Computed values

HfF4(100) with one added HfF4 unit, reaction Hf* + 4 F* + HCl(g) → HfF3Cl(g) + HF(g) at the added Hf atom (originally bonded to 6 F), 1.52 nm² cell
functional: r2SCAN+rVV10
remark: this method missed its lab check on which materials etch
ΔE_overall per atom removed: 2.30 eV

bulk crystalline CoCl2 (R-3m), etch reaction CoCl2(s) + 2 HI(g) → CoI2(g) + 2 HCl(g)
functional: rev-vdW-DF2//r2SCAN+rVV10
remark: only r2SCAN+rVV10 has a lab check's verdict
ΔE_overall per atom removed: 1.48 eV

bulk crystalline CuCl2 (C2/m), etch reaction CuCl2(s) + en(g) → CuCl2(en)(g) (en = ethylenediamine)
functional: rev-vdW-DF2//r2SCAN+rVV10
remark: only r2SCAN+rVV10 has a lab check's verdict
ΔE_overall per atom removed: 0.00 eV

fluorinated monoclinic ZrO2(-111), with 18.0 F per nm², reaction Zr* + 4 F* + 4 Ga(NMe2)3(g) → Zr vacancy + Zr(NMe2)4(g) + 4 GaF(NMe2)2(g) at a top Zr atom (originally bonded to already come out onto the surface, 6.4 Å from its site, and has 6 F), in a rebuilt form of the surface, 1.33 nm² cell
functional: RPBE//r2SCAN+rVV10
remark: r2SCAN+rVV10 missed its lab check on which materials etch; the surface has many rebuilt forms, and lower ones may exist; the surface is metastable, as it has a lower form
ΔE_overall per atom removed: 2.59 eV

bulk crystalline YF3 (Pnma), etch reaction YF3(s) + 3 Hacac(g) → Y(acac)3(g) + 3 HF(g)
functional: RPBE//r2SCAN+rVV10
remark: only r2SCAN+rVV10 has a lab check's verdict
ΔE_overall per atom removed: 1.99 eV

amorphous AlF3, reaction Al* + 3 F* + 3 SiI4(g) → Al vacancy + AlI3(g) + 3 SiFI3(g) at a top Al atom (originally bonded to 5 F), 1.39 nm² cell
functional: ωB97M-V//r2SCAN+rVV10
remark: r2SCAN+rVV10 missed its lab check on which materials etch; one site of one small amorphous model
ΔE_overall per atom removed: 3.44 eV

Cu(111) (one adatom), reaction Cu* + 2 Hhfac(g) → Cu(hfac)2(g) + H2(g) at the added Cu atom (originally bonded to 3 Cu), 1.37 nm² cell
functional: RPBE//r2SCAN+rVV10
remark: not checked against measurements
ΔE_overall per atom removed: 0.28 eV

fluorinated α-Al2O3(0001) with 15.3 F/nm², reaction Al* + 3 F* + NH3(g) → Al vacancy + AlF3(NH3)(g) at a top Al atom (originally bonded to 3 O and 3 F), 1.37 nm² cell
functional: RPBE//r2SCAN+rVV10
remark: not checked against measurements
ΔE_overall per atom removed: 0.95 eV

bulk crystalline ZnF2 (P42/mnm), etch reaction ZnF2(s) + Hhfac(g) → ZnF(hfac)(g) + HF(g)
functional: ωB97M-V//r2SCAN+rVV10
remark: only r2SCAN+rVV10 has a lab check's verdict
ΔE_overall per atom removed: 2.19 eV

bulk crystalline HfF4 (C2/c), etch reaction HfF4(s) + 3 HI(g) → HfFI3(g) + 3 HF(g)
functional: rev-vdW-DF2//r2SCAN+rVV10
remark: only r2SCAN+rVV10 has a lab check's verdict
ΔE_overall per atom removed: 3.06 eV

bulk ZnO (P63mc), etch reaction ZnO(s) + 2 HCl(g) + pyridine(g) → ZnCl2(py)(g) + H2O(g) (py = pyridine)
functional: rev-vdW-DF2//r2SCAN+rVV10
remark: only r2SCAN+rVV10 has a lab check's verdict
ΔE_overall per atom removed: -1.16 eV

clean (100) surface of MgO, reaction Mg* + 2 HCl(g) + CO(g) → Mg vacancy holding 2 H + MgCl2(CO)(g) at a top Mg atom (originally bonded to 5 O), 1.41 nm² cell
functional: HSE06-D3(BJ)//r2SCAN+rVV10
remark: not checked against measurements
ΔE_overall per atom removed: 0.83 eV

NiCl2 (10-14) surface, reaction Ni* + 2 Cl* + 2 Hacac(g) → Ni vacancy + Ni(acac)2(g) + 2 HCl(g) at a top Ni atom (originally bonded to 5 Cl), 1.44 nm² cell
functional: HSE06-D3(BJ)//r2SCAN+rVV10
remark: r2SCAN+rVV10 missed its lab check on which materials etch; another spin state is close in energy
ΔE_overall per atom removed: 3.00 eV

fluorinated β-phase Ga2O3(010) with 11.6 F per square nanometre, reaction Ga* + 3 F* + 2 Zn(C2H5)2(g) → Ga vacancy + GaF(C2H5)2(g) + 2 ZnF(C2H5)(g) at a top Ga atom (originally bonded to 3 F and 2 O), 1.37 nm² cell
functional: rev-vdW-DF2//r2SCAN+rVV10
remark: r2SCAN+rVV10 missed its lab check on which materials etch; the surface is metastable, as it has a lower form
ΔE_overall per atom removed: 3.03 eV

bulk crystalline SnF4 (I4/mmm), etch reaction SnF4(s) + PMe3(g) → SnF4(PMe3)(g)
functional: HSE06-D3(BJ)//r2SCAN+rVV10
remark: only r2SCAN+rVV10 has a lab check's verdict
ΔE_overall per atom removed: 0.23 eV

fluorinated rutile SnO2(110), with 9.3 F per nm², reaction Sn* + 4 F* + SiH4(g) → Sn vacancy + SnHF3(g) + SiH3F(g) at a top Sn atom (originally bonded to 5 O and 1 F), 1.29 nm² cell
functional: rev-vdW-DF2//r2SCAN+rVV10
remark: r2SCAN+rVV10 missed its lab check on which materials etch; sensitive to the slab's thickness
ΔE_overall per atom removed: 3.66 eV